Simulation summary

According to DFT-r2SCAN, CrVGeC (P-3m1, no. 164) has a V 3d partial density of states at the Fermi level per eV per V atom of 1.09, a Cr 3d partial density of states at the Fermi level per eV per Cr atom of 0.62, a Ge 4s partial density of states at the Fermi level per eV per Ge atom of 0.021, a Ge 4p partial density of states at the Fermi level per eV per Ge atom of 0.23 and a C 2p partial density of states at the Fermi level per eV per C atom of 0.058.